Calculated properties

## cyclo-C(O)CH2CHCHCHCH2CH2CH adsorbed on Cu(111)
rev-vdW-DF2 results
remark: this method missed its lab check
formation energy relative to H2O(g), CH4(g) and H2(g): 8.64 eV

## N occupying the oxygen site in amorphous 4:1:1 In-Ga-Zn oxide, O site initially coordinated by four In (2.14, 2.18, 2.24, 2.40 Å), Fermi level at the CBM, chemical potentials from ½N2 and ½O2
r2SCAN results
remark: a learned potential made the glass; not checked against measurements, and a related check on crystals missed; a single hole may be bound too weakly; one site in one model
charged-state formation energy (q = 0): 4.73 eV

## F on O's site in amorphous In-Ga-Zn oxide (In:Ga:Zn = 1:4:1), at an O site originally bonded to Ga at 1.81 Å, Ga at 1.87 Å, Zn at 1.94 Å, Fermi level at the conduction band minimum, against ½F2 and ½O2
HISS results
remark: a learned potential made the glass; not checked against measurements; one site in one model
charged-state formation energy (q = +1): 0.42 eV
charged-state formation energy (q = -1): 0.67 eV

## cyclo-CH(O)CHCH2CH2CHCH adsorbed on Rh(211)
r2SCAN+rVV10//rev-vdW-DF2 results
remark: the same calculation in rev-vdW-DF2 missed its lab check; the slab's lower magnetic state isn't used
formation energy relative to H2O(g), CH4(g) and H2(g): 5.59 eV

## adsorbed SiCl3 on Si–Ti-terminated C54-TiSi2(131) (lattice constants ordered a < b < c)
optB88-vdW//rev-vdW-DF2 results
remark: the same calculation in rev-vdW-DF2 missed its lab check; some starts fell apart, so it may be short-lived
formation energy relative to HCl(g), SiH4(g) and H2(g): -4.54 eV

## O_i defect in amorphous In-Ga-Zn oxide, cation ratio In:Ga:Zn = 3:2:1, at a site where it rests at charge 0 as a peroxide ion, with O bonded to Ga at 1.93 Å, In at 2.28 Å, and O bonded to In at 2.25 Å, Fermi level at the conduction band minimum, against ½O2
r2SCAN results
remark: a learned potential made the glass; not checked against measurements, and a related check on crystals missed; a single hole may be bound too weakly; one site in one model; a lower form of another sort isn't counted
charged-state formation energy (q = -1): 0.64 eV

## CCHCHCHC/Mo(110) adsorption system
rev-vdW-DF2 results
remark: this method missed its lab check
reaction energy of formation from gaseous CH4 and gaseous H2: 3.64 eV

## nitrogen substituting for oxygen in amorphous indium zinc oxide with In:Zn = 1:2, O site initially coordinated by four Zn (1.88, 1.92, 1.94, 2.12 Å), Fermi level at the CBM, chemical potentials from ½N2 and ½O2
r2SCAN results
remark: a learned potential made the glass; not checked against measurements, and a related check on crystals missed; one site in one model
charged-state formation energy (q = +1): 4.98 eV

## CHC adsorbed on Al/Sc-terminated Al3Sc(111) precovered with 13.8 N per nm², 1.16 nm² cell
r2SCAN+rVV10//rev-vdW-DF2 results
remark: the same calculation in rev-vdW-DF2 missed its lab check on clean surfaces; the surface itself rearranges; the layer rearranges into a lower form than its reference; the layer is metastable
reaction energy of formation from gaseous CH4 and gaseous H2: 3.09 eV
weakening of adsorption relative to the clean surface (positive if weaker): -0.05 eV

## NbH3Cp adsorbed on Si-terminated NbSi2(10-12)
RPBE//rev-vdW-DF2 results
remark: the same calculation in rev-vdW-DF2 missed its lab check; the surface itself rearranges
E_f [reference phases: Nb(s), CH4(g), H2(g)]: 4.53 eV

## Ir(211) slab carrying adsorbed Ir(cyclo[C(CH2)CHCHCHCH])
optB88-vdW//rev-vdW-DF2 results
remark: the same calculation in rev-vdW-DF2 missed its lab check
E_f [reference phases: Ir(s), CH4(g), H2(g)]: 4.02 eV

## an interstitial N2 molecule in amorphous InGaZnO4 (cooled at 270 K/ps), at a site beside a void where it rests at charge 0 as an N2 molecule, with N bonded to In at 2.49 Å, and N bonded to no metal, Fermi level at the conduction band minimum, against N2 gas
r2SCAN results
remark: a learned potential made the glass; not checked against measurements; without dispersion; one site in one model
charged-state formation energy (q = 0): 0.77 eV

## Ta(HN(CH3)2)(N(CH3)2)(NH) adsorbed on N-terminated ε-TaN(10-11)
r2SCAN+rVV10//rev-vdW-DF2 results
remark: the same calculation in rev-vdW-DF2 missed its lab check
ΔE_form (ref. Ta(s), CH4(g), NH3(g), H2(g)): -0.31 eV

## Cl_i defect in amorphous In-Ga-Zn oxide, cation ratio In:Ga:Zn = 1:2:1, where the charge -1 state is a chloride ion with Cl bound to one Zn at 2.41 Å and one Ga at 2.43 Å, Fermi energy at the conduction band edge, relative to half a Cl2 molecule
DD-PBE0 results
remark: a learned potential made the glass; not checked against measurements; one site in one model; includes a lasting rearrangement of the glass
charged-state formation energy (q = -1): -1.16 eV

## V_O defect in the interface region of a-ZrO2 on a-Al2O3, interface 2, depth 3.1 Å into a-Al2O3, first shell of 3 Al, Fermi energy at the a-ZrO2 VBM, molecular O2 as reference
HSE06 results
remark: one site in one model; not checked against measurements
ΔH_f (q = +1): 2.41 eV
ΔH_f (q = 0): 6.08 eV

## O vacancy near the interface of a SiO2 layer on top of Si3N4, interface 2, depth 1.4 Å into a-SiO2, first shell of 2 Si, Fermi energy at the a-Si3N4 VBM, molecular O2 as reference
r2SCAN results
remark: one site in one model; the defect moves or rebonds away from this site; not checked against measurements
ΔH_f (q = 0): 5.78 eV

## interstitial Cl in non-crystalline Ga-Zn oxide of metal ratio Ga:Zn = 1:5, for E_F at the CB minimum and ½Cl2 as the reservoir, at the position where Cl settles at charge -1 as chloride, with bond distances to Zn of 2.33, 2.46 and 2.58 Å
HSE06 (relaxed in HSE06) results
remark: a learned potential made the glass; not checked against measurements; one site in one model; includes a lasting rearrangement of the glass
charged-state formation energy (q = -1): -1.11 eV

## Al(CH3)2 on Al/Ni-terminated NiAl(110) with 8.5 preadsorbed CO per nm², surface cell area 0.94 nm²
rev-vdW-DF2 results
remark: this method missed its lab check on clean surfaces
E_f [reference phases: Al(s), CH4(g), H2(g)]: 0.50 eV

## SiN(CH3)2 adsorbed on Si-terminated HfSi(210) (axes b < c < a)
rev-vdW-DF2 results
remark: this method missed its lab check
ΔE_form (ref. CH4(g), NH3(g), SiH4(g), H2(g)): 0.58 eV

## an N vacancy near the interface of Si3N4 on Si(001), 2.3 Å into the amorphous Si3N4 from interface 2, at a site bonded to 3 Si, Fermi level at the VBM of Si, against N2 molecules
HISS results
remark: one site in one model; includes a wider rearrangement of the stack; not checked against measurements
ΔH_f (q = +1): 3.00 eV

## O_i defect in amorphous In-Ga-Zn oxide, cation ratio In:Ga:Zn = 1:3:6, at a site where it rests at charge 0 as a peroxide ion, with O bonded to Ga at 1.92 Å, Zn at 2.02 Å, and O bonded to Zn at 2.05 Å, Zn at 2.06 Å, In at 2.65 Å, Fermi level at the conduction band minimum, against ½O2
r2SCAN results
remark: a learned potential made the glass; not checked against measurements, and a related check on crystals missed; a single hole may be bound too weakly; one site in one model
charged-state formation energy (q = -1): 0.04 eV

## O_i defect in amorphous In-Ga-Zn oxide, cation ratio In:Ga:Zn = 3:1:1, at a site where it rests at charge 0 as a peroxide ion, with O bonded to In at 2.19 Å, In at 2.24 Å, and O bonded to Zn at 2.05 Å, In at 2.21 Å, In at 2.22 Å, Fermi level at the conduction band minimum, against ½O2
HISS results
remark: a learned potential made the glass; not checked against measurements, and a related check on crystals missed; one site in one model
charged-state formation energy (q = 0): 0.83 eV
charged-state formation energy (q = -2): -1.25 eV

## atomic O adsorbed on N/Ti-terminated TiN(100)
r2SCAN+rVV10//rev-vdW-DF2 results
remark: the same calculation in rev-vdW-DF2 missed its lab check
reaction energy of formation from gaseous H2O and gaseous H2: -0.81 eV

## CHCHCCC adsorbed on NiSi(111) exposing both Ni and Si atoms
rev-vdW-DF2 results
remark: this method missed its lab check
reaction energy of formation from gaseous CH4 and gaseous H2: 7.01 eV